Simulation summary

an O vacancy near the interface of amorphous HfO2 on amorphous InGaZnO4, 2.0 Å into the amorphous InGaZnO4 from interface 2, at a site bonded to 2 Ga + 1 In + 1 Zn, Fermi level at the VBM of amorphous InGaZnO4, against O2 molecules; HISS (remark: one site in one model; a nearby site is lower; a lower state of another sort isn't counted; not converged with the cell's size; a lower structure may be missing; not checked against measurements); E^f (q = +2): -2.84 eV
TiBr2 adsorbed on Al-terminated γ-TiAl(110); RPBE//rev-vdW-DF2 (remark: the same calculation in rev-vdW-DF2 missed its lab check; may include the slab's own magnetism); formation energy (reference species: Ti(s), HBr(g), H2(g)): -3.40 eV
Fe_3/graphene, lowest form found, unreacted with the surface; rev-vdW-DF2 (remark: the same calculation in r2SCAN+rVV10 missed its lab check); energy gain per atom on clustering of isolated adatoms (positive if clustering is favourable): 1.37 eV; reaction energy for cluster(N) → cluster(N−1) + isolated adatom, all adsorbed: 2.38 eV; energy per atom above the bulk-metal reference: 2.80 eV; E_bind per atom, free-atom reference (positive = stable): 2.23 eV
an isolated pair of neutral Kr and Rb atoms, lowest electronic state found, positive if the Rb end is positive; scalar-relativistic r2SCAN; dipole at 2.2 Å internuclear separation: -0.57 D; dipole at 2.4 Å internuclear separation: -1.17 D; dipole at 2.6 Å internuclear separation: -1.64 D; dipole at 2.8 Å internuclear separation: -1.88 D; dipole at 3 Å internuclear separation: -1.95 D; dipole at 3.25 Å internuclear separation: -1.86 D
indium gallium oxide (amorphous, 1 In per 2 Ga), Ga atom (bonded to 4 O; 3.75 Å from the defect) at interstitial H (charge -1; as a hydroxyl; nearest metals In at 2.4 Å, In at 2.7 Å, In at 2.7 Å, In at 2.8 Å and In at 3.0 Å); DFT-r2SCAN (remark: such values missed their lab check; a learned potential made the glass; it may ionize in a larger cell; metals trap two of the electrons, and in HSE06 such forms are almost never as stable as charge +1; includes a lasting rearrangement of the glass); ⁷¹Ga QCC (C_Q): 14.6 MHz; electric field gradient asymmetry parameter: 0.34
gas-phase dissociative ionization e⁻ + FeCp(CO)2 → FeCp(CO) + CO⁺ + 2 e⁻; B2GP-PLYP-D3(BJ)//ωB97X-D3(BJ) (remark: not checked against measurements; spin-contaminated); thermochemical threshold at 0 K: 16.29 eV
unmodified tungsten (110), ordered monolayer of the phosphonic acid C6H7O3P (R-PO(OH)2 → RPO3* + H2, R = phenyl), 4.04 molecules per nm², 2 per cell; rev-vdW-DF2 (remark: this kind of calculation missed its lab check); monolayer thickness (top atom of the uncoated surface to top atom of the molecules, excluding H): 7.2 Å
Au at an Ti site in a-TiSi, mean over sites; DFT-r2SCAN (remark: not checked against measurements; a learned potential made the glass; only 1 site gave a value; sites were chosen for an easy hop of the host's atom); hopping barrier to a neighbouring vacant Ti site: 0.28 eV
amorphous InGaZnO4 (a-InGaZnO4), In atom (bonded to 5 O; to 6 O without the defect; 2.17 Å from the defect) at an O vacancy holding one H (charge -1; as H on metal; the missing O was bonded to 3 In and 1 Ga; nearest metals In at 1.6 Å, In at 1.8 Å, In at 2.2 Å, Zn at 3.5 Å and Ga at 3.6 Å); LAK on r2SCAN geometries (remark: such values missed their lab check, which had only other elements; a learned potential made the glass; metals trap two of the electrons, and in HSE06 such forms are almost never as stable as charge +1); C_Q(¹¹⁵In): -154 MHz
bare Mo(110), ordered monolayer of the phosphonic acid C6H7O3P (R-PO(OH)2 → RPO3* + H2, R = phenyl), 4.77 molecules per nm², 2 per cell; optB88-vdW on rev-vdW-DF2 geometries (remark: not checked against measurements; noisy by about 0.05 eV); work function of the bare surface: 4.85 eV
ZrO2 in the tetragonal P42/nmc structure with Ga replacing 12.5% of the cations, charge-balanced by vacancies on 3.12% of the O sites, clamped to the polar phase's (111) plane at -2% biaxial strain, in its own lowest orientation, one quasi-random Zr28Ga4O62 cell; DFT-r2SCAN (remark: not checked against measurements; the tetragonal cell is distorted, and is tetragonal only on average); mean optical dielectric constant: 4.90
neutral Na atom interacting with a neutral Rh atom in vacuum, lowest electronic state found, the interaction energy over the bare nuclei's repulsion; scalar-relativistic r2SCAN (remark: not checked against measurements); V(r)/[Z₁Z₂e²/(4πε₀r)] at a separation of 0.5 Å: 0.0679; V(r)/[Z₁Z₂e²/(4πε₀r)] at a separation of 0.6 Å: 0.0454; V(r)/[Z₁Z₂e²/(4πε₀r)] at a separation of 0.7 Å: 0.0314; V(r)/[Z₁Z₂e²/(4πε₀r)] at a separation of 0.8 Å: 0.0224; V(r)/[Z₁Z₂e²/(4πε₀r)] at a separation of 0.9 Å: 0.0161; V(r)/[Z₁Z₂e²/(4πε₀r)] at a separation of 1 Å: 0.0114
ZrO2(-111) (monoclinic, hydroxylated, bridging OH at 4.5 nm⁻²), C atom (bonded to 2 H, C and S) of intact adsorbed EtSH, coverage 0.75 per nm²; PBEsol ΔSCF on r2SCAN+rVV10 geometries (remark: not checked against measurements; at best metastable, as a reacted form is lower); core-level C 1s binding-energy shift (relative to C bonded to 2 H, C and S in gaseous EtSH): -1.20 eV
TiN [Fm-3m], free-standing (111) slab, 3.06 nm thick,, 25 atomic layers, both faces Ti-terminated; RPBE on rescaled r2SCAN geometries; highest atom-resolved magnetic moment: 0.43 Bohr magnetons; minimum local magnetic moment (negative if antiparallel to the largest): -0.08 Bohr magnetons; net total of the atom-resolved magnetic moments (25-atom cell): 0.70 Bohr magnetons
TaN [P-6m2], WC-type structure, in compression along [10-10], other stresses relaxed; DFT-r2SCAN; compressive Cauchy stress at a compressive strain of 12%: 86.7 GPa; compressive Cauchy stress at a compressive strain of 14%: 99.5 GPa; compressive Cauchy stress at a compressive strain of 16%: 108.0 GPa; compressive Cauchy stress at a compressive strain of 16.6%: 109.0 GPa; compressive Cauchy stress at a compressive strain of 18%: 105.9 GPa; compressive Cauchy stress at a compressive strain of 20%: -2.33 GPa
diamond cubic Si, substitutional Ru (Ru_Si); DFT-r2SCAN (remark: may be far off, from a poor partition); Bader charge of the Ru atom in charge state 0: -1.26 e